First-principles data

1. MgGaSi (Pnma): r2SCAN main component Vzz of the EFG tensor at Mg 0.50 ×10²¹ V/m², Mg-site field-gradient asymmetry parameter 0.33, modulus of the magnesium nuclear quadrupole coupling e²Qq/h 2.39 MHz, frequency of the uppermost Mg NQR line 0.704 MHz, main component Vzz of the EFG tensor at Ga -1.96 ×10²¹ V/m², Ga-site field-gradient asymmetry parameter 0.93